DFT results

Compound	Space group	Case	Method	Remark	Top optical phonon [cm-1]
Li2MnGeSe4	I-42m, No. 121	-	PET-OMat-S (machine-learned potential)	without LO-TO splitting	339
NbMoC2	P-6m2, No. 187	-	HSE06	without LO-TO splitting	735
CoPtNi2Al4	P4mm, No. 99	-	r2SCAN	without LO-TO splitting	398
C6H4S4	P-1	at 2 GPa	rVV10	without LO-TO splitting	3162
Zr4CoNiGe2Si2	Cm	-	PET-OMat-S (machine-learned potential)	without LO-TO splitting	401
IrMo4Al5	P4/mmm, No. 123	-	HSE06	without LO-TO splitting	380
TiWCo5Pt	Pmm2, No. 25	-	HSE06	without LO-TO splitting	302
LaFAt2	R3m, No. 160	-	PET-MAD-S 1.6+D3(BJ) (machine-learned potential)	without LO-TO splitting	241
Cd4ZnSTe4	Cm, No. 8	-	PET-OMAD-S (machine-learned potential)	without LO-TO splitting	283
In6GaSb7	R3, No. 146	-	PBEsol	without LO-TO splitting	197
GeSeTe	-	2D form, +0.5% biaxial strain in its plane	SevenNet-0 (machine-learned potential)	without LO-TO splitting	214
C16H22Br6F2P2Sn	P-1, No. 2	-	rVV10	without LO-TO splitting	3125